baddeleyite-type HfO$_{2}$, Li-Ti pair (Li$_{\mathrm{i}}$–Ti$_{\mathrm{Hf}}$), lowest-energy structure taken separately for each charge | DFT (r2SCAN) (remark: not checked against measurements) | ΔV$_{rel}$ (q = +1, E$_{F}$ = E$_{V}$) -2.3 Å³ | relaxation volume in charge state +1 with the Fermi level at the conduction band minimum -1.4 Å³ | dE_f/dε_∥ ((001) biaxial strain, tension positive, charge state +1, E$_{F}$ = E$_{VBM}$) 80 meV/% | strain derivative of the defect formation energy under uniaxial tension along [100], charge state +1, Fermi level at the VBM 33 meV/%
alpha-Al2O3 (R-3c), Y on Al's site next to Zr on Al's site, in its lowest form at each charge | hybrid DFT (HSE06) (remark: not checked against measurements) | relaxation volume of the defect with charge 0 25.6 Å³